First-principles data

## LuTeCl in C2/m
HSE06 results
electronic band gap at the HSE06 level: 2.31 eV